Relaxed structures from a DFT study of interstitial Na at the threading mixed (a+c) dislocation in AlN (P63mc)

They can include metastable forms and reference structures, such as a clean host or a free molecule. Learned potentials proposed many of the starting structures, and made any amorphous part.

The defect in the dipole's cell (Al336N336Na, charge -1), relaxed in r2SCAN:
673
Lattice="18.421 -18.8895 1.8583 18.7425 18.8895 -2.6399 0 0 9.9566" pbc="T T T"
N 21.312 8.987 -1.513
N 16.739 11.701 -1.453
N 22.898 11.656 -1.523
Al 27.484 7.233 -1.374
N 19.837 11.708 -1.4
Al 25.935 9.85 -1.246
Al 13.487 9.961 -1.195
N 15.632 14.407 -1.222
N 21.603 14.384 -1.248
N 18.574 14.451 -1.191
Al 24.438 7.201 -1.064
Al 26.078 4.562 -1.03
Al 15.102 7.213 -1.014
Al 22.875 9.872 -0.982
Al 24.464 12.52 -0.996
Al 18.26 7.216 -0.884
Al 21.367 7.205 -0.903
Al 16.66 9.909 -0.935
Al 19.784 9.905 -0.877
Al 15.212 12.671 -0.898
N 20.444 17.121 -0.931
N 17.381 17.21 -0.885
Al 27.918 1.99 -0.815
Al 16.827 4.524 -0.806
Al 19.956 4.523 -0.773
Al 23.039 4.518 -0.842
Al 18.304 12.633 -0.768
Al 21.412 12.579 -0.797
Al 31.371 1.219 -0.685
Al 24.843 1.842 -0.691
Al 34.526 1.06 -0.601
Al 18.668 1.829 -0.589
Al 21.757 1.824 -0.617
Al 29.578 -0.586 -0.519
Al 20.131 15.307 -0.528
Al 17.051 15.371 -0.513
Al 26.64 -0.829 -0.445
N 31.917 4.711 -0.217
Al 18.965 18.043 -0.217
Al 9.444 0.456 -0.064
Al 33.423 3.717 -0.052
Al 28.583 -3.528 -0.045
N 7.095 4.409 -0.017
Al 6.565 0.783 0.07
Al 3.514 0.879 0.089
Al 13.167 -3.679 0.245
N 8.822 7.078 0.273
Al 5.432 3.539 0.397
N 29.016 4.619 0.399
N 10.384 9.871 0.378
Al 30.329 -6.126 0.458
N 10.371 4.264 0.467
N 27.449 7.235 0.507
Al 8.621 3.43 0.6
N 11.958 7.109 0.625
N 25.899 9.874 0.639
Al 11.757 -6.375 0.728
N 8.721 -4.672 0.653
Al 7.183 6.197 0.687
N 13.514 9.941 0.726
N 7.17 -7.282 0.814
Al 30.605 3.81 0.783
N 24.419 7.205 0.824
N 26.063 4.548 0.851
Al 29.033 6.377 0.942
N 15.121 7.197 0.9
N 22.853 9.888 0.911
N 24.416 12.559 0.892
Al 10.247 -9.024 1.003
Al 10.272 -3.88 1.02
N 13.672 4.413 0.951
Al 10.356 6.118 1.019
N 18.267 7.213 1.02
N 21.365 7.204 0.993
N 16.662 9.928 0.976
N 19.778 9.914 1.024
N 15.163 12.685 1.015
N 27.921 1.938 1.075
N 16.847 4.502 1.102
N 19.969 4.511 1.127
N 23.044 4.507 1.051
Al 27.473 8.992 1.07
N 18.289 12.644 1.143
N 21.38 12.605 1.102
Al 8.74 -6.421 1.225
N 5.841 -4.579 1.191
N 32.786 -1.302 1.208
N 31.355 1.489 1.197
N 24.853 1.819 1.206
Al 11.927 8.967 1.15
N 29.582 -0.577 1.343
N 34.554 1.15 1.3
N 12.496 1.616 1.326
N 15.595 1.77 1.307
N 18.686 1.81 1.313
N 21.773 1.807 1.282
Al 25.99 6.333 1.331
Al 13.539 11.779 1.303
Na 32.15 -3.447 1.352
N 26.647 -0.852 1.448
Al 27.646 3.734 1.407
Al 13.551 6.261 1.4
Al 15.071 9.027 1.447
Al 24.409 8.978 1.392
N 20.062 15.344 1.371
N 16.977 15.42 1.388
N 7.809 -1.972 1.515
N 20.494 -0.898 1.511
N 23.572 -0.897 1.478
Al 12.154 3.444 1.532
N 4.758 -1.831 1.632
N 11.317 -1.329 1.639
N 14.339 -0.988 1.635
N 17.417 -0.908 1.559
Al 24.621 3.63 1.64
Al 16.71 6.323 1.591
Al 19.838 6.317 1.637
Al 22.93 6.306 1.553
Al 18.22 9.019 1.592
Al 21.33 8.995 1.569
Al 16.698 11.736 1.625
Al 22.912 11.652 1.565
N 22.33 -14.384 1.721
N 19.221 -14.321 1.75
N 19.207 -3.603 1.738
N 22.286 -3.611 1.693
N 25.389 -3.594 1.71
Al 34.396 -0.664 1.747
Al 15.314 3.591 1.709
Al 21.546 3.616 1.746
Al 19.828 11.701 1.675
N 18.919 18.087 1.679
Al 7.396 -3.751 1.751
Al 31.339 -0.423 1.825
N 9.416 0.488 1.797
Al 26.457 0.988 1.839
Al 18.444 3.623 1.768
N 33.399 3.815 1.82
Al 21.569 14.364 1.838
Al 15.354 14.484 1.772
N 16.164 -14.257 1.921
N 20.927 -11.682 1.876
N 24.068 -11.745 1.918
N 22.527 -9.024 1.914
N 20.908 -6.312 1.855
N 24.023 -6.329 1.863
N 16.151 -3.625 1.863
N 28.588 -3.522 1.912
Al 23.355 0.921 1.913
Al 29.511 1.338 1.888
Al 18.485 14.423 1.881
Al 18.865 -17.945 1.988
N 17.833 -11.634 1.993
N 19.415 -8.985 1.959
N 25.665 -9.05 2.012
N 17.823 -6.298 1.96
N 27.165 -6.306 1.992
Al 4.424 -3.639 2.011
N 6.574 0.822 1.96
Al 14.119 0.842 2.007
N 3.534 0.909 1.987
Al 17.183 0.908 1.982
Al 20.265 0.915 1.959
N 16.335 -8.966 2.147
N 13.141 -3.754 2.11
Al 22.067 -1.794 2.15
Al 25.158 -1.766 2.134
Al 28.271 -1.658 2.119
Al 33.044 2.043 2.062
Al 20.406 17.094 2.147
Al 20.738 -15.285 2.236
N 14.764 -6.335 2.196
Al 18.991 -1.793 2.194
Al 11.174 0.525 2.181
Al 17.349 17.175 2.204
Al 17.677 -15.229 2.331
N 14.773 -11.587 2.282
Al 23.86 -4.504 2.339
Al 15.93 -1.816 2.281
Al 9.491 -1.486 2.346
Al 6.365 -1.014 2.299
N 5.456 3.573 2.304
Al 22.464 -12.617 2.426
N 30.385 -6.158 2.404
Al 17.713 -4.498 2.448
Al 20.768 -4.503 2.352
Al 26.99 -4.456 2.399
Al 12.891 -1.966 2.403
Al 3.281 -0.911 2.369
Al 19.369 -12.57 2.469
Al 20.964 -9.901 2.508
Al 24.078 -9.942 2.531
N 13.259 -8.968 2.474
Al 19.379 -7.196 2.518
Al 22.469 -7.217 2.465
Al 25.596 -7.22 2.539
N 8.642 3.44 2.495
Al 17.887 -9.872 2.632
N 11.706 -6.341 2.606
N 30.446 3.698 2.57
N 7.203 6.207 2.595
Al 16.312 -12.525 2.674
N 11.725 -11.598 2.708
Al 27.221 -9.973 2.7
Al 16.329 -7.195 2.703
Al 28.742 -7.174 2.747
Al 14.703 -4.548 2.661
Al 8.201 1.597 2.659
Al 5.124 1.746 2.675
Al 2.05 1.818 2.692
N 10.144 -3.657 2.788
N 28.966 6.337 2.824
Al 14.834 -9.844 2.907
N 10.199 -8.999 2.884
Al 31.963 4.629 2.878
N 10.408 6.113 2.943
Al 13.286 -7.208 3.03
Al 7.093 4.366 3.048
N 27.423 8.966 2.954
Al 13.303 -12.47 3.093
N 8.686 -6.364 3.104
Al 11.699 -4.556 3.119
Al 30.271 -4.376 3.113
N 11.955 8.941 3.073
N 25.932 6.301 3.218
N 13.535 11.762 3.214
Al 11.782 -9.86 3.298
N 27.539 3.658 3.276
N 13.581 6.241 3.311
Al 8.781 7.053 3.337
N 24.37 8.961 3.281
N 12.136 3.451 3.424
N 22.887 6.283 3.448
N 15.09 9.018 3.36
Al 10.258 -7.255 3.474
N 24.551 3.593 3.533
Al 10.404 4.286 3.549
Al 29.133 4.578 3.525
N 16.707 6.307 3.497
N 19.814 6.3 3.537
N 18.221 9.016 3.495
N 21.311 8.988 3.466
Al 10.31 9.816 3.463
N 16.716 11.741 3.537
N 22.896 11.657 3.455
N 7.293 -3.663 3.616
N 34.347 -0.658 3.607
N 15.294 3.568 3.615
N 21.497 3.586 3.646
Al 27.498 7.214 3.603
N 19.834 11.709 3.577
N 32.125 -3.405 3.689
N 31.324 -0.44 3.677
N 26.382 0.947 3.743
N 29.442 1.246 3.746
N 18.41 3.597 3.672
Al 11.939 7.113 3.687
Al 25.94 9.843 3.732
N 21.588 14.383 3.731
N 15.472 14.475 3.706
Al 8.84 -4.63 3.772
N 23.295 0.884 3.814
Al 13.49 9.931 3.796
N 18.526 14.442 3.782
N 18.883 -17.912 3.891
Al 7.22 -7.267 3.912
N 4.35 -3.592 3.902
N 14.092 0.805 3.902
N 17.147 0.873 3.881
N 20.217 0.882 3.859
N 33.033 2.077 3.932
Al 24.441 7.2 3.915
N 25.102 -1.801 4.037
N 28.201 -1.685 4.013
Al 32.722 -1.487 4.028
Al 13.647 4.456 4.013
Al 26.083 4.564 3.951
Al 15.105 7.208 3.967
Al 16.653 9.924 4.041
Al 22.876 9.871 3.997
Al 24.465 12.518 3.983
N 20.43 17.12 4.047
N 20.757 -15.255 4.138
N 18.944 -1.827 4.092
N 22.016 -1.827 4.05
N 11.154 0.555 4.055
Al 23.037 4.521 4.136
Al 18.257 7.221 4.094
Al 21.367 7.206 4.075
Al 19.785 9.906 4.101
Al 15.165 12.678 4.085
N 17.363 17.204 4.1
N 17.688 -15.181 4.224
N 20.715 -4.531 4.248
N 23.783 -4.537 4.239
N 15.886 -1.856 4.176
N 9.431 -1.375 4.246
N 6.307 -0.956 4.201
Al 27.861 2.005 4.209
Al 16.828 4.524 4.173
Al 19.953 4.526 4.205
Al 18.308 12.625 4.219
Al 21.412 12.578 4.183
N 22.473 -12.596 4.327
Al 5.848 -4.601 4.291
N 17.66 -4.529 4.34
N 26.824 -4.511 4.278
N 12.871 -2.022 4.28
N 3.227 -0.863 4.267
Al 31.329 1.36 4.274
Al 24.819 1.851 4.286
N 19.368 -12.545 4.363
N 20.952 -9.895 4.406
N 24.077 -9.944 4.436
N 19.346 -7.207 4.413
N 22.444 -7.232 4.366
N 25.574 -7.247 4.447
Al 29.596 -0.529 4.428
Al 34.504 1.057 4.402
Al 12.497 1.683 4.397
Al 15.579 1.802 4.382
Al 18.664 1.83 4.39
Al 21.747 1.826 4.361
Al 20.112 15.306 4.443
N 17.862 -9.863 4.523
N 14.636 -4.585 4.544
Al 26.601 -0.791 4.525
N 8.15 1.666 4.55
Al 17.028 15.377 4.45
Al 17.406 -16.98 4.626
N 16.297 -12.493 4.559
N 27.219 -10.015 4.615
N 28.681 -7.312 4.64
N 16.281 -7.209 4.59
Al 7.751 -2.045 4.616
Al 17.398 -0.884 4.638
Al 20.469 -0.879 4.589
Al 23.539 -0.871 4.557
N 5.086 1.796 4.572
N 2.009 1.861 4.59
Al 4.721 -1.862 4.71
Al 11.285 -1.211 4.736
Al 14.324 -0.946 4.713
N 31.868 4.696 4.738
Al 19.256 -14.35 4.837
Al 22.346 -14.415 4.797
N 14.791 -9.849 4.792
N 29.735 -4.642 4.826
Al 19.184 -3.587 4.819
Al 22.238 -3.595 4.771
Al 25.283 -3.576 4.787
Al 28.245 -3.455 4.804
Al 18.948 18.041 4.76
N 13.225 -7.236 4.913
Al 20.893 -6.303 4.932
Al 23.987 -6.317 4.935
Al 16.146 -3.601 4.95
Al 9.443 0.456 4.915
Al 33.404 3.739 4.93
Al 16.215 -14.289 5.017
N 13.251 -12.48 4.966
Al 24.058 -11.76 4.988
Al 20.937 -11.695 4.956
Al 19.421 -8.986 5.041
Al 22.516 -9.024 4.989
Al 17.823 -6.289 5.044
Al 27.107 -6.283 5.044
N 11.611 -4.637 4.986
Al 6.563 0.783 5.049
N 7.094 4.408 4.963
Al 17.863 -11.648 5.08
Al 25.636 -9.056 5.076
Al 3.511 0.879 5.069
N 11.732 -9.882 5.179
Al 16.356 -8.97 5.237
Al 13.165 -3.68 5.224
Al 30.215 -6.426 5.299
Al 14.782 -6.319 5.292
N 8.819 7.076 5.255
Al 14.819 -11.617 5.381
N 10.198 -7.287 5.353
Al 5.431 3.538 5.377
N 10.372 4.264 5.446
N 29.05 4.563 5.386
N 10.358 9.87 5.38
N 27.456 7.22 5.48
Al 13.299 -8.987 5.57
N 8.719 -4.675 5.632
Al 32.367 -3.373 5.647
Al 8.62 3.43 5.58
N 11.958 7.112 5.604
N 25.902 9.868 5.616
Al 11.757 -6.378 5.707
Al 7.181 6.196 5.668
N 13.501 9.971 5.712
Al 11.784 -11.632 5.816
N 7.171 -7.286 5.793
N 26.081 4.532 5.834
N 24.425 7.199 5.803
N 32.793 -1.534 5.93
Al 30.629 3.699 5.863
N 13.671 4.416 5.93
Al 29.038 6.34 5.908
N 15.117 7.205 5.88
N 16.656 9.939 5.947
N 22.854 9.885 5.889
N 24.418 12.556 5.87
Al 10.251 -9.031 5.983
Al 10.27 -3.884 5.998
N 23.046 4.507 6.03
Al 10.356 6.119 5.999
N 18.265 7.217 5.997
N 21.366 7.204 5.972
Al 27.476 8.98 6.045
N 19.777 9.915 6.002
N 15.136 12.739 5.998
N 31.23 1.836 6.059
N 27.934 1.893 6.1
N 16.846 4.505 6.081
N 19.969 4.512 6.105
Al 11.921 8.974 6.13
N 18.287 12.648 6.127
N 21.38 12.603 6.08
Al 8.741 -6.424 6.204
N 5.836 -4.58 6.17
N 24.844 1.821 6.186
N 29.621 -0.638 6.309
N 34.473 1.106 6.299
N 12.495 1.616 6.304
N 15.594 1.771 6.285
N 18.684 1.811 6.291
N 21.768 1.808 6.261
Al 25.999 6.323 6.309
Al 13.463 11.837 6.285
N 20.083 15.346 6.34
N 17.046 15.436 6.344
N 26.602 -0.827 6.42
Al 27.672 3.702 6.398
Al 13.55 6.265 6.379
Al 15.063 9.042 6.426
Al 24.412 8.974 6.37
N 17.36 -16.95 6.522
N 7.806 -1.972 6.493
N 17.413 -0.908 6.538
N 20.486 -0.897 6.489
N 23.552 -0.894 6.456
Al 12.153 3.445 6.51
Al 22.932 6.305 6.532
Al 21.33 8.994 6.548
Al 22.914 11.65 6.543
N 4.752 -1.831 6.61
N 11.315 -1.328 6.617
N 14.337 -0.988 6.614
Al 24.624 3.63 6.618
Al 16.708 6.327 6.57
Al 19.837 6.319 6.615
Al 18.216 9.024 6.57
Al 16.685 11.741 6.605
N 22.328 -14.385 6.7
N 19.219 -14.32 6.731
Al 29.758 -4.408 6.704
Al 7.393 -3.752 6.729
N 19.196 -3.603 6.717
N 22.255 -3.611 6.673
N 25.3 -3.594 6.694
N 28.202 -3.429 6.678
Al 34.294 -0.733 6.666
Al 15.314 3.592 6.687
Al 18.443 3.624 6.747
Al 21.546 3.617 6.725
Al 19.828 11.698 6.659
N 18.933 18.092 6.655
N 20.901 -6.314 6.834
N 24.005 -6.33 6.843
N 16.147 -3.625 6.842
N 9.415 0.489 6.776
Al 26.445 0.993 6.833
Al 29.601 1.207 6.82
N 33.385 3.83 6.813
Al 21.581 14.363 6.815
N 16.159 -14.247 6.902
N 20.926 -11.683 6.855
N 24.067 -11.746 6.896
N 19.413 -8.987 6.937
N 22.523 -9.027 6.892
N 17.819 -6.299 6.938
Al 31.21 -1.343 6.92
N 6.571 0.823 6.938
Al 20.262 0.916 6.938
Al 23.349 0.923 6.894
Al 18.527 14.425 6.869
Al 15.528 14.523 6.922
Al 18.858 -17.949 6.971
N 17.831 -11.633 6.971
N 25.66 -9.053 6.987
N 27.134 -6.279 6.965
Al 4.417 -3.64 6.988
N 31.094 -3.249 6.966
Al 14.118 0.842 6.985
N 3.526 0.909 6.966
Al 17.182 0.908 6.961
Al 32.945 2.054 7.005
N 16.331 -8.969 7.125
N 13.139 -3.754 7.089
Al 22.055 -1.794 7.13
Al 25.13 -1.763 7.112
Al 28.194 -1.632 7.079
Al 20.417 17.094 7.125
Al 20.735 -15.285 7.216
N 14.761 -6.335 7.175
N 30.249 -6.219 7.196
Al 18.986 -1.793 7.173
Al 11.172 0.526 7.159
Al 17.377 17.182 7.171
Al 17.669 -15.226 7.311
N 14.764 -11.592 7.263
Al 20.752 -4.505 7.333
Al 23.814 -4.509 7.328
Al 15.927 -1.816 7.259
Al 9.49 -1.487 7.324
Al 6.362 -1.014 7.277
Al 3.273 -0.912 7.346
N 5.455 3.576 7.283
Al 19.367 -12.569 7.448
Al 22.462 -12.618 7.405
Al 22.461 -7.222 7.444
Al 17.706 -4.5 7.427
Al 26.871 -4.442 7.421
Al 12.89 -1.966 7.381
Al 20.961 -9.903 7.486
Al 24.075 -9.943 7.509
N 13.254 -8.97 7.452
Al 19.375 -7.198 7.497
Al 25.584 -7.223 7.507
N 8.641 3.443 7.473
Al 17.885 -9.872 7.611
N 11.705 -6.342 7.584
Al 14.701 -4.548 7.639
Al 8.198 1.599 7.638
N 7.209 6.218 7.576
Al 16.31 -12.521 7.654
N 11.719 -11.601 7.691
Al 27.209 -9.976 7.692
Al 16.326 -7.197 7.681
Al 5.12 1.747 7.652
Al 2.038 1.817 7.669
N 30.437 3.815 7.654
Al 28.724 -7.161 7.75
N 10.144 -3.657 7.766
N 28.943 6.379 7.79
Al 14.828 -9.848 7.885
N 10.198 -9.001 7.863
Al 31.969 4.683 7.877
N 10.411 6.121 7.921
N 27.416 8.978 7.93
Al 13.283 -7.21 8.008
Al 7.095 4.373 8.026
N 11.966 8.955 8.043
Al 13.288 -12.491 8.064
N 8.686 -6.365 8.082
Al 11.698 -4.556 8.098
N 25.93 6.301 8.198
N 13.53 11.811 8.216
Al 11.779 -9.864 8.279
N 27.541 3.654 8.264
N 13.579 6.245 8.289
Al 8.792 7.074 8.316
N 15.088 9.024 8.336
N 24.369 8.962 8.259
N 12.135 3.453 8.401
N 22.888 6.28 8.427
Al 10.357 9.887 8.429
Al 10.257 -7.257 8.452
N 24.553 3.586 8.511
Al 10.405 4.292 8.527
Al 29.088 4.645 8.5
N 16.706 6.308 8.476
N 19.815 6.297 8.515
N 18.226 9.006 8.472
N 7.295 -3.664 8.593
N 34.34 -0.678 8.572
N 15.294 3.569 8.594
N 21.499 3.584 8.624
Al 8.842 -4.632 8.75
Al 31.478 -3.625 8.663
N 31.335 -0.722 8.692
N 26.419 0.929 8.733
N 29.533 1.182 8.715
N 18.411 3.597 8.651
Al 11.94 7.126 8.663
N 20.223 0.882 8.839
N 23.31 0.881 8.795
N 18.862 -17.916 8.87
Al 7.222 -7.272 8.89
N 4.357 -3.593 8.878
N 14.093 0.806 8.88
N 17.149 0.874 8.86
N 32.999 2.026 8.898
N 22.03 -1.828 9.031
N 25.127 -1.807 9.016
N 28.239 -1.749 8.992
N 11.155 0.555 9.033
Al 13.646 4.459 8.991
N 20.752 -15.256 9.116
N 18.951 -1.826 9.071
N 17.673 -15.192 9.201
N 20.736 -4.528 9.231
N 23.842 -4.531 9.232
N 15.889 -1.855 9.154
N 9.433 -1.375 9.223
N 6.31 -0.957 9.178
N 3.233 -0.863 9.244
N 22.475 -12.594 9.306
N 19.367 -12.547 9.342
N 22.456 -7.227 9.346
Al 5.853 -4.603 9.268
N 17.668 -4.527 9.319
N 27.005 -4.477 9.339
N 12.873 -2.021 9.258
N 20.956 -9.893 9.384
N 24.087 -9.936 9.415
N 19.352 -7.205 9.392
N 25.605 -7.232 9.421
Al 32.867 -1.429 9.373
Al 12.498 1.684 9.375
Al 15.58 1.802 9.36
N 16.3 -12.489 9.539
N 17.865 -9.861 9.502
N 14.64 -4.582 9.522
Al 23.558 -0.877 9.537
N 8.152 1.666 9.528
N 5.088 1.796 9.55
Al 17.364 -16.998 9.59
N 27.242 -9.976 9.604
N 16.285 -7.205 9.568
Al 7.754 -2.046 9.594
Al 17.403 -0.884 9.617
Al 20.478 -0.88 9.568
N 2.013 1.862 9.566
N 28.794 -7.165 9.674
N 30.247 -4.372 9.716
Al 4.726 -1.863 9.688
Al 11.287 -1.21 9.714
Al 14.326 -0.945 9.691
Al 19.247 -14.356 9.812
Al 22.344 -14.414 9.775
N 14.795 -9.837 9.769
Al 19.196 -3.586 9.798
Al 22.27 -3.595 9.751
Al 25.374 -3.57 9.776
N 13.256 -12.447 9.941
Al 20.938 -11.695 9.935
N 13.227 -7.23 9.891
Al 20.901 -6.302 9.912
Al 24.006 -6.315 9.916
Al 16.151 -3.599 9.928
Al 16.21 -14.288 9.993
Al 24.06 -11.754 9.967
Al 19.425 -8.984 10.02
Al 22.52 -9.021 9.968
Al 17.828 -6.286 10.023
Al 27.141 -6.279 10.044
N 11.613 -4.634 9.964
Al 17.866 -11.647 10.059
Al 25.645 -9.044 10.06
N 11.731 -9.868 10.159
Al 16.361 -8.964 10.215
N 10.197 -7.281 10.331
Al 14.785 -6.316 10.269
Al 14.826 -11.602 10.354
Al 13.301 -8.981 10.547
Al 11.777 -11.619 10.785
N 17.365 -16.951 11.483
